[DFT (r2SCAN)] amorphous InGaZnO_x (In/Ga/Zn molar ratio 5/1/6), O atom (bonded to 2 In and 2 Zn; 3.16 Å from the defect) at an O vacancy holding one H (charge +1; as H on metal; the missing O was bonded to 1 In and 3 Zn; nearest metals Zn at 1.8 Å, In at 2.1 Å, Zn at 2.4 Å, Zn at 2.4 Å and In at 3.6 Å) (remark: not checked against measurements; a learned potential made the glass; without the cell's charged background, about 0.2 eV higher per unit of positive charge; with the core hole its sign may differ): initial-state O 1s binding-energy shift (relative to its element's mean in the defect-free film) = -0.24 eV, initial-state O 1s binding-energy shift (relative to the same atom without the defect) = 0.03 eV
[rev-vdW-DF2//r2SCAN+rVV10] uncovered Nb(110) surface, reaction MoCl5 → MoCl4* + Cl* (dissociative adsorption), 1.23 nm² cell (remark: not checked against measurements): adsorption energy before reaction (negative if bound) = -7.99 eV, reaction energy (from the separated reactants to the product, at the best site found) = -9.06 eV
[HSE06 on r2SCAN+rVV10 geometries] planar-constrained hexagonal h-Al0.75Sc0.25N with 2.08% of the cations replaced by Ca and 2.08% by Zr, stress-free, one quasi-random Al34Sc12ZrCaN48 cell (remark: not checked against measurements): energy relative to the wurtzite phase = 110.8 meV per formula unit
[hybrid DFT (HSE06)] Co on Mo's site in free-standing monolayer 2H-MoS2 (remark: such sites, shapes and spins missed their lab check): net spin moment (charge +2) = 1 μB, distance from the Co atom to its nearest neighbour, S (charge +2) = 2.29 Å, Bader charge of the Co atom (charge +2) = 0.71 e, net spin moment (charge +1) = 2 μB, distance from the Co atom to its nearest neighbour, S (charge +1) = 2.27 Å, Bader charge of the Co atom (charge +1) = 0.73 e
[DFT (PBEsol)] vacancy-compensated La-doped Pca2₁ HfO2, La on 12.5% of cation sites and vacancies on 3.12% of O sites, (001) film at -2% biaxial strain, one quasi-random Hf28La4O62 cell, single domain, axis 1 the long one and 3 along the polarization as counted from fluorite (remark: not checked against measurements; the polar phase is strongly distorted): piezoelectric constant d33,f of a clamped film (along its normal) = 1.12 pm/V
[rev-vdW-DF2//r2SCAN+rVV10] bare C54-TiSi2(001) slab, tetrakis(dimethylamido)hafnium adsorbed on a full inhibitor layer of trimethoxy(propyl)silane (bound by Si(nPr)(OMe)3 → SiC5H13O2* + CH3O*; 1.3 per nm²), less one molecule per cell,, 1.57 nm² cell (remark: not checked against measurements; the slab has a lower form): molecular adsorption energy (negative if bound) = -3.20 eV
[RPBE] Ag grown pseudomorphically on the clean TiN(100) surface (remark: the same calculation in r2SCAN+rVV10 missed its lab check on wetting): energy per atom to add monolayer 1 from the unstrained bulk metal (negative if it wets) = 0.48 eV, energy per atom to add monolayer 2 from the unstrained bulk metal = 0.01 eV, energy per atom to add monolayer 3 from the unstrained bulk metal = -0.05 eV, change in surface energy from the first monolayer, against the bulk metal = 0.86 J/m², binding energy per atom of the first monolayer against free atoms (positive if bound) = 1.54 eV
[B2GP-PLYP-D3(BJ)//ωB97X-D3(BJ)] the gas-phase dissociation YOBr → YO + Br (remark: not checked against measurements): bond dissociation energy at 0 K = 4.12 eV
[hybrid DFT (HSE06)] GaAs, v(As) center, charge 0, spin 1/2, about Cs symmetry, nucleus: Ga with 3 As at 2.48 to 2.49 Å, with the most spin (remark: this charge is never the stable one; the isotropic part lacks core polarization): principal ⁶⁹Ga hyperfine value (smallest in size) = 2025 MHz, principal ⁶⁹Ga hyperfine value (middle in size) = 2026 MHz, principal ⁶⁹Ga hyperfine value (largest in size) = 2234 MHz
[rev-vdW-DF2//r2SCAN+rVV10] OH/H-terminated Si(100)-(2×1), one OH and one H per dimer with the OH all on one side of the row, with 2.5 OH per nm² replaced by F, 1.18 nm² cell (remark: r2SCAN+rVV10 missed its lab check on level shifts): shift of the vacuum level from the unmodified surface (against the potential deep in the slab) = 0.72 eV
[r2SCAN+rVV10] amorphous Al2O3 with 7.2 OH per nm², reaction O-H* + Hf(NMe2)4 → O-Hf(NMe2)3* + HNMe2 (Hf(NMe2)4 = tetrakis(dimethylamido)hafnium) at a full inhibitor layer of bis(dimethylamino)dimethylsilane (bound by SiMe2(NMe2)2 + H* → SiC4H12N* + C2H7N; 1.8 per nm²), 1.11 nm² cell (remark: one patch of a glass that a learned potential made; the slab has a lower form): Bader charge of the reacting O atom at the transition state = -1.50 e, Bader charge of the reacting H atom at the transition state = 0.57 e, Bader charge of the reacting Hf atom at the transition state = 2.47 e, Bader charge of the reacting N atom at the transition state = -1.27 e
[DFT (r2SCAN)] tetragonal ZrO2 [No. 137], Cu(i) center (remark: this charge state isn't settled): distance from the Cu atom to its nearest neighbour, O (charge +3) = 1.94 Å